## WMo2ReSe8 (Pmm2), +1% (010) biaxial strain
GFN1-xTB (tight binding) results
remark: doubtful: it relaxed to a cell whose proportions differ from the given one's by over 8%
volume: 19.7 A^3/atom

## ordered In$_{0.5}$Ga$_{0.5}$S (P4/mmm, no. 123)
PW91 results
remark: doubtful
⟨v$_{F}$⟩: 7.556 10⁵ m/s